First-principles data

| crystal | case | method | remark | result |
|---|---|---|---|---|
| clean W(110) | WCl5 adsorbed on a full inhibitor layer of acetylacetone (enol) (bound by Hacac → C5H7O2* + ½ H2; 2.7 per nm²), 1.48 nm² surface unit cell | transition-state theory on rev-vdW-DF2//r²SCAN+rVV10 | not checked against measurements; the adsorbed precursor is ionized, so this holds only at about one per cell; with estimated vibrations | Arrhenius activation energy of molecular desorption (400 °C) 0.73 eV; log10 of the rate constant of molecular desorption in s⁻¹ (250 °C) 9.9; log10 of the rate constant of molecular desorption in s⁻¹ (400 °C) 11.5; log10 of the rate constant of molecular desorption in s⁻¹ (550 °C) 12.5 |
| free pair of neutral barium and lead atoms | b = 0 trajectory on the lowest electronic state found, as a function of relative translational energy | scalar-relativistic MP2 | not checked against measurements; less sure, as one determinant describes the pair poorly | distance of closest approach (at 1000 eV) 0.795 Å |
| HNEtMe adsorbed on α-quartz SiO2(0001) with 9.7 geminal silanols per nm² | intact molecule, surface coverage 0.70 nm^-2 | RPBE-D3//r²SCAN+rVV10 | the same calculation in r2SCAN+rVV10 missed its lab check; at best metastable, as a reacted form is lower in r2SCAN+rVV10 | adsorption energy (negative if bound) -0.71 eV |
| (001)-oriented SrRuO₃/P4mm-PbTiO₃/SrRuO₃ heterostructure with RuO₂-terminated electrodes under short-circuit boundary conditions | 17 cation planes thick, ending in PbO, cubic perovskite SrRuO3 strained to fit the film, abrupt single-domain model, with Sr in place of all the outermost cations at its top interface, polarized away from the top interface, at the interface that the polarization points away from | r²SCAN+rVV10 | not checked against measurements | areal density of contacts from the film's O to the electrode's Ru 6.6 per nm²; shortest length of contacts from the film's O to the electrode's Ru 1.92 Å; mean length of contacts from the film's O to the electrode's Ru 1.92 Å; areal density of contacts from the film's Sr to the electrode's O 26.6 per nm²; shortest length of contacts from the film's Sr to the electrode's O 2.95 Å; mean length of contacts from the film's Sr to the electrode's O 2.95 Å |